At the r2SCAN+rVV10 level, Au on Al's site in Al4Sb3As (space group P-43m) (an ordered alloy) (remark: the spin is unsure) shows a number of unpaired electrons in the +1 charge state of 1, a number of unpaired electrons in the -1 charge state of 1, a number of unpaired electrons in the -2 charge state of 0.0, an Au local moment for q = +1 (PAW sphere) of 0.10 μ_B and an Au local moment for q = -1 (PAW sphere) of 0.13 μ_B.